Simulation summary

Ga2CuAgO4 [P-6m2]
functional: MACE-MPA-0 (machine-learned potential)
lowest optical phonon frequency at Γ (imaginary shown as negative): 47.19 cm-1